| formula | case | method | top of the slab's occupied states referenced to vacuum before the step [eV] | pre-reaction slab LUMO (vs. vacuum) [eV] | transition-state shift in the cell's outward dipole with respect to the surface before the reaction step [e Å] |
|---|---|---|---|---|---|
| α-cristobalite SiO2(101) slab with 4.9 single Si–OH groups per square nanometer of surface | reaction O-Al(OiPr)2* + H2O → O-Al(OH)(OiPr)* + iPrOH (co-reactant's ligand exchange; following O-H* + Al(OiPr)3 → O-Al(OiPr)2* + iPrOH; the grafted Al is bonded to one O and one OH of the surface), computational cell spanning 1.63 nm^2 | r2SCAN+rVV10 | -6.77 | -1.23 | 0.02 |